Simulation summary

orthorhombic Eu5Zn2Ga7 (space group Cmcm) / PBE+U / formation energy: -0.46 eV per atom
orthorhombic FePtNi2 (space group Cmmm) / PET-OMat-S (machine-learned potential) / formation energy: -0.10 eV per atom